DFT results

Compound & Space group & Functional & Remark & Result \\
\hline
AgSe₃ & I4/mmm & r2SCAN & - & number of 4d electrons per silver atom in filled states 9.8; DOS-weighted average of E − EF over occupied Ag 4d states -4.11 eV; number of 4p electrons per selenium atom in filled states 4.2; DOS-weighted average of E − EF over occupied Se 4p states -3.69 eV \\
Eu₂Re₆S₁₁ & R3̄c & r2SCAN & - & K/μ 1.94; longitudinal wave speed cL 3.70 km/s; shear wave velocity 2.05 km/s; Debye-averaged speed of sound 2.28 km/s; Debye temperature 251 K; minimum lattice thermal conductivity κ_min 0.59 W m⁻¹ K⁻¹ \\
SnBi & P4/nmm & r2SCAN+rVV10 & - & heat of formation 0.1 eV/atom \\
La₂IrPt₃Sn₄ & P4̄m2 & r2SCAN & - & worst-axis resistivity scaling figure of merit ρ0 × λ 46.0 ×10⁻¹⁶ Ω m² \\
La₂Pd₃CuGe₄ & P4̄m2 & r2SCAN & metallic, and in good metals electrons carry most of the heat & K/μ 2.70; longitudinal wave speed cL 4.54 km/s; shear wave velocity 2.26 km/s; Debye-averaged speed of sound 2.53 km/s; Debye temperature 282 K; minimum lattice thermal conductivity κ_min 0.70 W m⁻¹ K⁻¹ \\
RbCO₃ & C2/c & r2SCAN shifted to the HSE06 gap & - & long-wavelength index of refraction 1.56; ε∞ 2.42; refractive index n (λ = 589 nm) 1.57; birefringence in the long-wavelength limit 0.234; optical birefringence at 589 nm 0.249; V-number 62 \\
V4ZnGeC2 & P-6m2 & r2SCAN & - & σ_abs/V for a small spherical nanoparticle in water at λ = 400–700 nm 15 μm²/μm³; σ_abs/V for a small spherical nanoparticle in water at λ = 700–1350 nm 5.4 μm²/μm³ \\
Li₂CdNpF₈ & I4̄ & r2SCAN shifted to the HSE06 gap & - & photon energy hν at the 1 per micron onset of direct absorption 3.99 eV; computed blueshift of the absorption onset from the bandgap 0.05 eV; photon energy hν at the 10 per micron onset of direct absorption 6.86 eV; direct absorption coefficient at 589 nm 0.00 per μm; ideal PCE at 0.5 μm absorber thickness (direct transitions only) 0.0 % \\
CaAl2Cl8 & I41/acd & r2SCAN+rVV10 & - & avg. Bader vol. (Ca) 13.6 Å^3; avg. Bader vol. (Al) 4.5 Å^3; avg. Bader vol. (Cl) 34.5 Å^3 \\
Ba₂NiRhIn₄ & Amm2 & r2SCAN & - & ⟨q_Bader⟩(Ba) 1.18 e; ⟨q_Bader⟩(Ni) -0.67 e; ⟨q_Bader⟩(Rh) -1.06 e; ⟨q_Bader⟩(In) -0.16 e \\
Sc₄RuPd₂Sn & R3̄m & r2SCAN & - & optical reflectivity R at 450 nm 46 %; optical reflectivity R at 550 nm 41 %; optical reflectivity R at 633 nm 39 %; optical reflectivity R at 650 nm 40 % \\
C13H10N2O6S & P-1 & r2SCAN+rVV10 & - & me* (DOS) 6.8 m_0; effective conduction band density of states (300 K) 4.4e+20 cm⁻³; gap to the next-higher conduction band 0.15 eV; effective mass of holes 43 m_0; m*_DOS,h 15 m_0; 300 K effective density of valence-band states NV 1.4e+21 cm⁻³ \\